CK (Immm) | PBE+D3 | ΔE relative to I41/acd 1.740 meV atom⁻¹